DFT results

[HSE06 hybrid DFT] F6LiRbSn in P312: calculated lowest direct band-gap energy E_dir = 8.045 eV
[r2SCAN meta-GGA] OTi6 in P-31c, Se substituting for O, 1 in 6: mean density of states in a window of roughly ±0.4 eV centred on EF = 0.779 states/eV per atom
[r2SCAN+D3(BJ)-ATM+SOC] Cu3Ta in P4/mmm, neutral missing Cu atom (8-fold site), 32-atom cell, Cu-rich: formation enthalpy = 1.10 eV
[r2SCAN meta-GGA] MnTaTi2 in P4/mmm, (110)-oriented surface, 16.8 Å film: surface energy σ = 2.41 J/m^2
[HSE06 hybrid DFT] Y2VIr3 in R-3m: mean density of states in a window of roughly ±0.4 eV centred on EF = 0.449 states/eV per atom
[r2SCAN meta-GGA] CoNiAs in F-43m, (110) surface, 7.6 Å film: workfunction = 4.75 eV
[r2SCAN+D3(BJ)-ATM] Al3As8Ga2In3 in Cm, neutral As-on-Al antisite (site 2 of 3), 48-atom cell, from the pure elements: formation enthalpy = 2.47 eV
[r2SCAN+rVV10] ZrSc2Ir6Co3 in C2/m: ΔEf = -0.49 eV atom⁻¹
[DFT (PBEsol)] AgAuAl2O4 in P-6m2, neutral Ag-on-Al antisite, 32-atom cell: calculated widest band gap in the vicinity of the Fermi level = 0.379 eV, calculated HOMO-LUMO gap = 0.000 eV
[r2SCAN+SOC] GeLa4Mg3 in P4/mmm, Cd substituting for Mg (14-fold site), 1 in 12: mean density of states in a window of roughly ±0.4 eV centred on EF = 0.904 states/eV per atom
[r2SCAN meta-GGA] InGa4N5 in Imm2, neutral Ga vacancy (site 2 of 2), 30-atom cell, from the pure elements: formation enthalpy = 7.44 eV
[r2SCAN+SOC] Cl4Cs2I2Nb in I4/mmm, (100)-oriented surface, 7.7 Å film (remark: doubtful: it includes the strain energy of another functional's geometry): surface energy σ = 0.10 J/m^2
[HSE12] La2BiSbTe2 in P-4m2: calculated HOMO-LUMO gap = 0.113 eV
[HSE06 hybrid DFT] MgO6Sc2Sn in P-3m1, (10-10)-oriented surface, 5.8 Å film: surface energy σ = 0.85 J/m^2
[HSEsol] AsSr2 in I4/mmm, (100)-oriented surface, 9.5 Å film: calculated energy band gap = 0.00 eV
[HSE06 hybrid DFT] PdZn5 in P-62m, neutral missing Pd atom, 36-atom cell, Pd-rich (remark: doubtful: it includes the strain energy of another functional's geometry): formation enthalpy = 2.21 eV